Calculated properties

r²SCAN+rVV10 predicts that non-crystalline 80.2ZnO-19.8Ga$_2$O$_3$ (mol%) (remark: a learned potential made the glass) has a ρ of 5.417 g/cc, an E of 99.580 GPa, an average cation coordination number of 4.243, a mean nearest-neighbour bond distance of 1.947 Å and a formation energy per atom (E$_{form}$) of -1.717 eV atom⁻¹.
r²SCAN+rVV10 gives non-crystalline 60.3HfO$_2$-19.9Al$_2$O$_3$-8.3La$_2$O$_3$-11.5SiO$_2$ (mol%) (remark: a learned potential made the glass) a ρ of 6.772 g/cc, an E of 128.679 GPa, an average cation coordination number of 5.751, a mean nearest-neighbour bond distance of 2.078 Å and a formation energy per atom (E$_{form}$) of -3.532 eV atom⁻¹.